tantalum germanide Ta8Ge (I4/mmm) by DFT (r2SCAN) → near-Fermi-level density of states (DOS, window half-width ≈ 0.2 eV) 0.801 states/eV per atom